Computed values

Compound; Symmetry; System; Theory; Remark; Result
clean (100)-oriented TiN surface; -; "surface Ti atom (bonded to 5 N, and to Cl of the adsorbate; 0.1 Å below the adsorbate-free surface's top heavy atom; one of 2 alike) beside reacted SiH2Cl2 (split into ClH2Si (on Ti) and Cl (on Ti)), θ = 0.86 nm⁻²"; RPBE ΔSCF on r²SCAN+rVV10 geometries; "its lab check passed, but had no case like this; its calibration, in a metal, may not carry over; other products may be lower"; Ti 2p3/2 BE (vs. EF, one-point calibration to experiment) 454.95 eV
wurtzite-structure GaN containing 4.17 at.% zinc and 2.08 at.% tantalum relative to total cations; -; relaxed lattice parameters and positions (zero stress), one Ga45Zn2TaN48 SQS, no configurational averaging; r²SCAN; not checked against measurements; "κ⊥ (static, perpendicular to c, fixed strain) 9.92; static dielectric constant along c at fixed strain 11.12"
hydroxylated m-ZrO2(-111) with 4.5 bridging OH/nm²; -; "MoO2Cl2 adsorbed on a full inhibitor layer of butanal (bound by butanal + H* → C4H9O*; 3.0 per nm²), A = 1.33 nm² per cell"; transition-state theory on ωB97M-V//r²SCAN+rVV10; "not checked against measurements; it binds more strongly between the inhibitors; rates may be too high at low temperature; with estimated vibrations"; "Arrhenius parameter Ea of molecular desorption at 400 °C 1.41 eV; log10 of the rate coefficient for molecular desorption in s⁻¹ at 250 °C 5.0; log10 of the rate coefficient for molecular desorption in s⁻¹ at 400 °C 8.0; log10 of the rate coefficient for molecular desorption in s⁻¹ at 550 °C 9.9"
GaP; F-43m; S_P at the ISF on the (111) plane, q = +1; r²SCAN (VASP); "not checked against measurements; uncertain by about 0.005 eV from the potential step across the fault"; dopant segregation energy at the site closest to the fault plane, taken from the side of the polar fault with the lower dopant energy, negative values meaning segregation is favored -0.015 eV
amorphous Si4O5N2; -; one Cl2 molecule, at one cell's lowest site, centred 2.72 Å from the nearest atom of the undisturbed glass, closest contact Cl to O 2.82 Å, at rest; r²SCAN+rVV10; "a learned potential made the glass; for the intact gas, which may also react with the glass"; "atoms-in-molecules (AIM) net molecular charge 0.01 e; molecular bond length 1.972 Å; maximum atomic displacement of the glass 0.15 Å; distortion energy of the glass matrix 0.15 eV"
amorphous InGaZnO4 (cooled at 270 K/ps); -; "O atom (bonded to 2 In, 1 Ga and 1 Zn; 3.57 Å from the defect) at an O vacancy holding two H (charge +2; as one H on metal and a hydroxyl; the missing O was bonded to 1 In, 1 Ga and 2 Zn; nearest metals Ga at 1.8 Å, Zn at 2.1 Å, In at 2.3 Å, Zn at 2.5 Å and Zn at 3.3 Å)"; r²SCAN; "not checked against measurements; a learned potential made the glass; without the cell's charged background, about 0.2 eV higher per unit of positive charge; with the core hole its sign may differ"; "O 1s BE shift (initial state only) vs. mean O BE of the defect-free film -0.15 eV; initial-state contribution to the O 1s binding energy shift, referenced to the same atom with no defect present -0.19 eV"
cyclo[CH2CHCHCHCHCH] adsorbed on Ru(0001) precovered with 9.8 O per nm²; -; in-plane cell area 1.02 nm²; rev-vdW-DF2; an adsorbed state may be short-lived; "sum of net atomic Bader charges over the adsorbate 0.01 e; work function shift upon adsorption -1.20 eV; highest unscaled harmonic adsorbate frequency ω_max 3112 cm^-1"
Pca2₁ Hf0.5Zr0.5O2 with 3.12% Ca on cation sites, compensated by vacancies on 1.56% of O sites; -; (001) film, +2% biaxial strain, one Zr16Hf15CaO63 SQS; GGA-PBEsol; not checked against measurements; theoretical VBM–CBM gap (counting any defect levels) 3.5 eV
Al(CH3)* dissociation into Al* and CH3* on Rh(211); -; -; harmonic transition-state theory on r²SCAN+rVV10//rev-vdW-DF2; "the same calculation in rev-vdW-DF2 missed its lab check on barriers; the slab's lower magnetic state isn't used"; "log10 of the forward rate coefficient in s⁻¹ at 200 °C 8.1; log10 of the forward rate coefficient in s⁻¹ at 300 °C 8.7; log10 of the forward rate coefficient in s⁻¹ at 400 °C 9.2; base-10 logarithm of the per-site reverse rate constant in s⁻¹ at 300 °C and unit coverages 8.4"
gaseous Ru(EtCp)Me; -; name: (ethylcyclopentadienyl)(methyl)ruthenium; r²SCAN-D4//ωB97X-D3(BJ); not checked against measurements; "IP_vert 6.91 eV; adiabatic IP 6.57 eV; vertical electron affinity (VEA) 0.26 eV"
amorphous Si3N4 with 4.3 NH2 and 4.3 NH per nm²; -; "dichlorobis(cyclopentadienyl)hafnium adsorbed on a full inhibitor layer of acetylacetone (enol) (bound by Hacac + NH2* → C5H7O2* + NH3; 3.4 per nm²), less one molecule per cell,, 1.16 nm² cell"; r²SCAN+rVV10; "one patch of a glass that a learned potential made; the slab has a lower form"; "shortest Cl–H distance between the molecule and the surface (Cl in the molecule, H in the surface) 2.59 Å; z-position of the precursor Hf relative to the top heavy atom of the undisturbed layer 1.1 Å; net QTAIM (Bader) charge of the adsorbed species 0.00 e"
(110)-oriented silicon terminated with one hydrogen per topmost surface atom; -; reaction Si-H* + SiHCl3 → Si-SiHCl2* + HCl, 1.25 nm² supercell, gas pressure 10 Pa; transition-state theory on rev-vdW-DF2//r²SCAN+rVV10; "this method missed its lab check on sticking probabilities; with estimated vibrations"; lg(k/s⁻¹) for the reaction starting from the adsorbed state, 250 °C -10.8
a-InZnO (In:Zn = 1:1); -; "Zn atom (bonded to 3 O and 1 H; to 5 O without the defect; 1.76 Å from the defect) at an O vacancy holding one H (charge +1; as H on metal; the missing O was bonded to 1 In and 3 Zn; nearest metals Zn at 1.9 Å, Zn at 2.0 Å, Zn at 2.1 Å, Zn at 2.7 Å and In at 3.0 Å)"; HSE06 on r²SCAN geometries; "such values missed their lab check; a learned potential made the glass; includes a lasting rearrangement of the glass"; QCC C_Q for Zn-67 16.7 MHz
gas-phase reaction SiCl(CH3)3 + Si(NH2)(OSiH3)3 → Si(CH3)3(NH2) + SiCl(OSiH3)3; -; "second reactant: a molecular model of an amino group on oxide; surface modeled: silicon oxynitride"; ωB97M-V//ωB97X-D3(BJ); -; "Eckart tunnelling factor κ at 100 °C for the highest TS 1; Eckart tunnelling factor κ at 200 °C for the highest TS 1; Eckart tunnelling factor κ at 300 °C for the highest TS 1; Eckart tunnelling factor κ at 400 °C for the highest TS 1"
dissociation of adsorbed CHCO into adsorbed CCO and H on Cu(111); -; -; r²SCAN+rVV10//rev-vdW-DF2; not checked against measurements; energy of reaction with all species adsorbed separately -0.14 eV
Ge(001)-(2×1)-H surface; -; "reaction SiH2Cl2(g) + H* → SiHCl2* + H2(g) (exchange with a surface group; the two bonds swap partners) at a surface Ge atom, A = 2.56 nm² per surface cell"; RPBE//r²SCAN+rVV10; "not checked against measurements; a lower path may exist"; "activation energy from the adsorbed state 2.23 eV; ΔETS with reactants at infinite separation as reference 2.48 eV; Ea,rev (from adsorbed products) 2.31 eV; overall reaction barrier, maximum energy rise from any state to a subsequent state, including product desorption 2.48 eV"
amorphous InGaZnO_x (In/Ga/Zn molar ratio 3/1/2); -; "O atom (bonded to 1 In, 1 Ga and 2 Zn; 2.82 Å from the defect) at interstitial H (charge -1; as H on metal; nearest metals Zn at 1.7 Å, Ga at 1.8 Å, In at 2.6 Å, Ga at 3.2 Å and Zn at 3.2 Å)"; LAK on r²SCAN geometries; "such values missed their lab check; a learned potential made the glass; usually not the lowest form at this charge; the sign means little, as η is near 1"; ¹⁷O quadrupole coupling constant (C_Q) -2.34 MHz
N_O defect in a-In-Zn-O (In/Zn = 2/1); -; at an O site with original In–O bond lengths of 2.09, 2.09 and 2.12 Å; HSE; "a learned potential made the glass; not checked against measurements, and a related check on crystals missed; one site in one model; includes a lasting rearrangement of the glass"; (+/-) charge transition level above the VBM 1.90 eV
amorphous HfO2 surface bearing 6.7 OH groups per nm²; -; "reaction O-H* + Hf(NMe2)4 → O-Hf(NMe2)3* + HNMe2 (Hf(NMe2)4 = tetrakis(dimethylamido)hafnium) at a full inhibitor layer of butanethiol (bound by BuSH + OH* → C4H9S* + H2O; 3.3 per nm²), less one molecule per cell,, A = 1.19 nm² per cell"; rev-vdW-DF2//r²SCAN+rVV10; "not checked against measurements; one patch of a glass that a learned potential made; the separated products may be too high"; E(separated products) − E(separated reactants) -1.37 eV
a-InGaO (In:Ga = 1:2); -; "O atom (bonded to 3 Ga; 3.04 Å from the defect) at an O vacancy (charge +2; the missing O was bonded to 1 In and 2 Ga; nearest metals Ga at 1.7 Å, Ga at 1.9 Å, In at 2.2 Å, In at 3.2 Å and Ga at 3.5 Å)"; LAK on r²SCAN geometries; "such values missed their lab check; a learned potential made the glass"; ¹⁷O quadrupole coupling constant (C_Q) 5.27 MHz
wurtzite AlN with 33.3% La on the cation sublattice; -; relaxed lattice parameters and positions (zero stress), one Al32La16N48 SQS, no configurational averaging; HSE; the same calculation in r2SCAN+rVV10 missed its lab check; "electronic dielectric constant in the basal plane 5.59; electronic dielectric constant along [0001] 5.59"
Co; P63/mmc; free-standing (0001) slab, 0.4 nm thick,, 2 monolayers; RPBE on rescaled PBEsol geometries; this method missed its lab check on elements' work functions; electron work function 4.78 eV
Ga-Sb bond breaking by H3PO4(aq) in GaSb modeled as a GaCl2(H2O)-SbH2 cluster; -; microsolvated by 3 additional H2O, c(etchant) = 1 mol/L, direct path without an adduct; ωB97M-V/SMD//B3LYP-D4; "this method missed its lab check; includes the metal's uptake of water; the metal may hold too few waters"; "reactant-complex free energy at 25 °C, referenced to the free reactants 9.8 kJ/mol; ΔG(TS) vs. isolated reactants at 25 °C (Ga–O formation, Ga–Sb scission, 2 H transfers) 107.5 kJ/mol; free energy of the product complex with respect to the isolated reactants at 25 °C 2.7 kJ/mol"
amorphous In-Ga-Zn oxide (In:Ga:Zn = 2:1:3); -; "In atom (bonded to 5 O; to 4 O without the defect; 3.79 Å from the defect) at interstitial H (charge -1; as H on metal; nearest metals Zn at 1.6 Å, Zn at 1.9 Å, Zn at 2.8 Å, Zn at 3.0 Å and In at 3.1 Å)"; HSE06 on r²SCAN geometries; "such values missed their lab check, which had only other elements; a learned potential made the glass; the structure isn't a minimum in HSE06; usually not the lowest form at this charge"; indium-115 quadrupolar coupling C_Q 150 MHz
SiO2 on the {0001} faces of 4H-SiC (structural model 2); -; "O atom (bonded to 2 Si at 1.63 Å with an angle of 128°; 5.2 Å into the amorphous SiO2 from the interface at the Si face (0001) of 4H-SiC) in a stack"; r²SCAN ΔSCF on HSE06 geometries; "atoms' shifts narrowly missed their lab check; one small model of the interface"; O 1s BE shift (reference: mean peak position inside the amorphous SiO2 film) 0.26 eV
amorphous In-Ga-Zn oxide (In:Ga:Zn = 10:1:1); -; "O atom (bonded to 3 In and 1 Zn; 3.36 Å from the defect) at interstitial H (charge -1; as a hydroxyl; nearest metals In at 2.6 Å, Ga at 2.7 Å, In at 2.7 Å, In at 3.1 Å and Zn at 3.2 Å)"; LAK on r²SCAN geometries; "such values missed their lab check; a learned potential made the glass; metals trap two of the electrons, and in HSE06 such forms are almost never as stable as charge +1; includes a lasting rearrangement of the glass"; ¹⁷O quadrupole coupling constant (C_Q) 2.47 MHz
gas-phase reaction Mo(CO)5(NMe3) → Mo(CO)5 + NMe3; -; -; CCSD(T)//PBE0-D3(BJ); -; bond dissociation enthalpy at 298 K 140.6 kJ/mol
Sc-Nb co-doped m-Hf0.5Zr0.5O2 (P21/c), 12.5 cat% Sc and 12.5 cat% Nb; -; relaxed lattice parameters and positions (zero stress), one Hf12Zr12Sc4Nb4O64 SQS, no configurational averaging; r²SCAN+rVV10; -; "Born effective charge Z* of Sc (average) 3.98 e; Born effective charge Z* of Hf (average) 5.24 e; Born effective charge Z* of Zr (average) 5.31 e; Born effective charge Z* of Nb (average) 6.23 e; Born effective charge Z* of O (average) -2.62 e"
hydroxylated (101) surface of α-cristobalite SiO2, 4.9 OH nm⁻², all single silanols; -; "reaction O-Mo(NtBu)2(NMe2)* + H2O + H2O → O-Mo(NtBu)2(OH)* + HNMe2 + H2O (co-reactant's ligand exchange; following O-H* + Mo(NtBu)2(NMe2)2 → O-Mo(NtBu)2(NMe2)* + HNMe2; the grafted Mo is bonded to one O of the surface), A = 1.63 nm² per surface cell"; RPBE//r²SCAN+rVV10; not checked against measurements; "coadsorption energy Eco-ads of both molecules before they react, negative if bound 0.28 eV; E(separated products) − E(separated reactants) -0.16 eV; ΔE_rxn from the separated reactants to the separated products, at the most favourable site found -0.35 eV; pre-desorption reaction energy, from separated reactants to adsorbed products -0.32 eV; combined desorption energy of both gas-phase products 0.16 eV"
La-doped, O-deficient tetragonal HfO2 (P42/nmc) with La on 12.5% of cation sites and compensating vacancies on 3.12% of O sites; -; relaxed lattice parameters and positions (zero stress), one Hf28La4O62 SQS, no configurational averaging; GGA-PBEsol; "not checked against measurements; the tetragonal cell is distorted, and is tetragonal only on average; nearer to cubic than to tetragonal"; theoretical VBM–CBM gap (counting any defect levels) 3.9 eV
one Ti atom on suspended single-layer 1H-MoS2 with one O substituting for S on the upper side; -; relaxed adsorption geometry, approach from above; r²SCAN+rVV10; this method missed its lab check; atom height above the monolayer mid-plane 2.15 Å
reaction MoH2Cp2* + H* → MoH2(Cp)* + CpH* on Mo(321); -; -; harmonic transition-state theory on RPBE//rev-vdW-DF2; only an estimate, as no saddle converged; "base-10 logarithm of the per-site forward rate constant in s⁻¹ at 200 °C and unit coverages -7.7; base-10 logarithm of the per-site forward rate constant in s⁻¹ at 300 °C and unit coverages -4.2; base-10 logarithm of the per-site forward rate constant in s⁻¹ at 400 °C and unit coverages -1.8; base-10 logarithm of the per-site reverse rate constant in s⁻¹ at 300 °C and unit coverages -6.4"